DFT results

Pt2Pd2AlZn3 (Fmm2); PBEsol; average distance between Al and its 12 nearest neighbours 2.711 Å